Simulation summary

Q: What does r²SCAN+rVV10 give for hydroxylated rutile SnO2(110), with 4.7 terminal OH and 4.7 bridging OH per nm², after adsorbing 1.6 HCl per nm² (1.29 nm² supercell) (remark: from a provisional projection; sensitive to the slab's thickness)?
A: The mean H-O ICOHP (added H bonded to 1 O) is -7.93 eV and the mean H-O bond order ICOBI (added H bonded to 1 O) is 0.59.

Q: What does r²SCAN+rVV10 give for restructured clean m-HfO2(001) after adsorption of 11.4 HCl molecules per nm² (1.05 nm² supercell) (remark: a rebuilt layer, which a real surface needn't reach; from a provisional projection)?
A: The mean H-O ICOHP (added H bonded to 1 O) is -9.03 eV and the mean H-O bond order ICOBI (added H bonded to 1 O) is 0.73.

Task: estimate the r²SCAN+rVV10 result for the initially clean (10-10) facet of wurtzite-phase ZnO with HBr adsorbed to an areal density of 3.0 × 10¹⁴ cm⁻² (1.34 nm² supercell) (remark: from a provisional projection).
Answer: mean H-O ICOHP (added H bonded to 1 O) -9.28 eV and mean H-O bond order ICOBI (added H bonded to 1 O) 0.78

Task: estimate the r²SCAN+rVV10 result for hydroxylated α-cristobalite SiO2(101) with 4.9 single silanols per nm², after adsorption of 0.6 HCl per nm² (1.63 nm² supercell) (remark: from a provisional projection).
Answer: mean H-O ICOHP (added H bonded to 1 O) -9.12 eV and mean H-O bond order ICOBI (added H bonded to 1 O) 0.82